Calculated properties

DFT-HSE06 predicts that CrBa2SbSO5 (I4mm) has a volume per atom of 14.7 Å^3/atom.
WC predicts that GeSi7 (P-4m2) (-1.5% strain applied along the [001] axis) has a volume per atom of 20.3 Å^3/atom.
SCAN+rVV10 gives Sc3WO (Pm-3m) a volume per atom of 16.3 Å^3/atom.
r2SCAN+rVV10 predicts that Cu3Pt2 (C2/m) has a volume per atom of 13.0 Å^3/atom.
PET-OMat-S (machine-learned potential) gives Sn2Ge2STe3 (R3m) ((0001)-plane biaxial strain: -1.5%) a volume per atom of 28.7 Å^3/atom.
PET-OMAD-S (machine-learned potential) gives Al6CuBa (P4/mmm) a volume per atom of 20.0 Å^3/atom.
mBEEF predicts that RuTa3 (P4/mmm) has a volume per atom of 16.3 Å^3/atom.
PET-OMAD-S+D3(BJ) (machine-learned potential) predicts that AlGaSb2S6 (R3m) has a volume per atom of 19.6 Å^3/atom.